Calculated properties

| Crystal | Symmetry | Functional | Result | experimental value |
|---|---|---|---|---|
| SrTiGeO$_5$ | C2/c | PBE | density 4.54 g/cm³; energy above competing phases -13 meV/atom; cohesive energy 5.88 eV/atom | - |
| Ra2GdWO6 | P-6m2 | r²SCAN+U | density 9.17 g/cm³; energy above competing phases 40 meV/atom | - |
| SrLaMo$_2$O$_6$ | Imm2 | r2SCAN | density 6.62 g/cm³; energy above competing phases 68 meV/atom; cohesive energy 6.10 eV/atom; states at Fermi level 0.32 per eV per atom | - |
| BaThO$_3$ | Pnma | r2SCAN | density 7.99 g/cm³; energy above competing phases 138 meV/atom; cohesive energy 6.80 eV/atom | BaThO3 (cubic perovskite, Pm-3m): density 7.63 g/cm³ (theoretical density) |